Computed values

When Ge2Sb2Te5 in P1 (P1 order with 44% unlike pairs) is calculated with PW91 (remark: doubtful: it includes the strain energy of another functional's geometry), the enthalpy of formation is -0.08 eV per atom. Measurements on Ge2Sb2Te5 (layered tetradymite-like, P-3m1) find a formation enthalpy of -96.16 kJ/mol (298 K, silver-saturated, extrapolated from 455-505 K, EMF of galvanic cells).

When ScAlO3 in Pm-3m is calculated with DFT (PBE), the enthalpy of formation is -2.82 eV per atom.

When YPbPTe in P4/mmm is calculated with DFT (PBE), the enthalpy of formation is -0.75 eV per atom.

We ran SevenNet-l3i5 (machine-learned potential) on ZrWN2 in P-3m1 and found that its enthalpy of formation is -0.73 eV per atom.

When CuCdGaO3 in P3m1 is calculated with DFT (PBEsol), the enthalpy of formation is -1.04 eV per atom.

When 2H-WSSe is calculated with PBE+D3(BJ), the enthalpy of formation is -0.76 eV per atom.

We ran DFT (PBE) on AgZrS2 in R3m and found that its enthalpy of formation is -0.97 eV per atom.

We ran SevenNet-0 (machine-learned potential) on L12 ScPd3 and found that its enthalpy of formation is -0.89 eV per atom.

When SnWS3Se in Ima2 is calculated with SevenNet-0 (machine-learned potential), the enthalpy of formation is -0.50 eV per atom.

We ran WC on TiSi3C4 in P3m1 (remark: doubtful: it includes the strain energy of another functional's geometry) and found that its enthalpy of formation is -0.16 eV per atom.

When WSeTe in P-3m1 is calculated with rev-vdW-DF2, the enthalpy of formation is -0.27 eV per atom.

We ran DFT (r2SCAN) on IrCu in Pm-3m and found that its enthalpy of formation is 0.30 eV per atom.

When Mo3SnSe8 in P-6m2 is calculated with DFT (r2SCAN) (remark: doubtful: it includes the strain energy of another functional's geometry), the enthalpy of formation is -0.51 eV per atom.

We ran DFT (PBEsol) on CdSbSnCl in Pmmn and found that its enthalpy of formation is -0.29 eV per atom.

When SnPbGe2 in P-4m2 is calculated with DFT-LDA (remark: doubtful: it includes the strain energy of another functional's geometry), the enthalpy of formation is 0.15 eV per atom.

When InAl5P6 in P31m is calculated with DFT (r2SCAN), the enthalpy of formation is -0.68 eV per atom.

We ran AM05 on Pb7S4Se3 in R-3m (R-3m order with 43% unlike pairs) and found that its enthalpy of formation is -0.52 eV per atom.

We ran DFT (PBEsol) on BaAlGaO3Br2 in P-62c and found that its enthalpy of formation is -2.18 eV per atom.

We ran DFT (PBE) on Mn4Co8AlSi3 in R-3m and found that its enthalpy of formation is -0.43 eV per atom.

We ran PBE+U on RbK3EuBr6 in R-3c and found that its enthalpy of formation is -2.13 eV per atom.

We ran PBE+D3(BJ) on Mg2Cd2HgSe5 in R3m (remark: doubtful: it includes the strain energy of another functional's geometry) and found that its enthalpy of formation is -0.72 eV per atom.

We ran DFT (r2SCAN) on Mn2HgGe in Pmmm (remark: doubtful: it includes the strain energy of another functional's geometry) and found that its enthalpy of formation is 0.10 eV per atom.

We ran DFT (PBE) on HfWO5 in I4mm and found that its enthalpy of formation is -2.60 eV per atom.

When ScAg2Al in Fm-3m is calculated with DFT-LDA (remark: doubtful: it includes the strain energy of another functional's geometry), the enthalpy of formation is -0.39 eV per atom.

When AgAl5Se8 in F-43m is calculated with PBE+D3 (remark: doubtful: it includes the strain energy of another functional's geometry), the enthalpy of formation is -0.76 eV per atom.

We ran PET-OMat-S (machine-learned potential) on Hf2VN3 in P2/m and found that its enthalpy of formation is -1.53 eV per atom.

When NbCr4MoC6 in P-6m2 is calculated with PET-OMat-S (machine-learned potential), the enthalpy of formation is -0.04 eV per atom.

When TaRuCo2 in P4/mmm is calculated with DFT-LDA, the enthalpy of formation is -0.29 eV per atom.

We ran DFT (PBE) on YFeNi4C8 in F-43m and found that its enthalpy of formation is 0.83 eV per atom.

When TaNb3Se8 in Cmmm is calculated with DFT (PBEsol), the enthalpy of formation is -0.65 eV per atom.

When SnSi3Ge4 in P3m1 is calculated with DFT-LDA (remark: doubtful: it includes the strain energy of another functional's geometry), the enthalpy of formation is 0.08 eV per atom.

When Na2MnF4 in I4/mmm is calculated with DFT-LDA, the enthalpy of formation is -2.63 eV per atom.